[HSE06 hybrid DFT] LiBiS2 [R-3m]: theoretical minimum direct band gap = 2.02 eV, theoretical band gap in the presence of spin-orbit coupling = 1.28 eV, theoretical spin-orbit-corrected direct band-gap energy = 1.28 eV
[HSE06 hybrid DFT] Sm2As4O9 [P-1] (remark: 4f levels left out): theoretical minimum direct band gap = 4.57 eV
[r²SCAN+U+rVV10] CrK3Rb3Cl8 [C2/m]: theoretical minimum direct band gap = 1.74 eV
[HSE06 hybrid DFT] alluaudite-type Na2Fe3P3O12: theoretical minimum direct band gap = 1.09 eV
[HSE06 hybrid DFT] TiSrKBr6 [Cc]: theoretical minimum direct band gap = 2.64 eV
[HSE06 hybrid DFT] Li4RaB2N4 [C2/c]: theoretical minimum direct band gap = 4.11 eV, theoretical band gap in the presence of spin-orbit coupling = 3.73 eV, theoretical spin-orbit-corrected direct band-gap energy = 4.11 eV
[GW (G₀W₀@r²SCAN)] HgAg2SiSe3S [Cm]: theoretical minimum direct band gap = 1.34 eV, quasi-particle pole strength at the valence band top = 0.75, quasiparticle weight at the conduction band minimum = 0.78, theoretical band gap in the presence of spin-orbit coupling = 1.28 eV, theoretical spin-orbit-corrected direct band-gap energy = 1.33 eV
[HSE06 hybrid DFT] C13H19NO4 [P2_1]: theoretical minimum direct band gap = 4.85 eV, theoretical band gap in the presence of spin-orbit coupling = 4.85 eV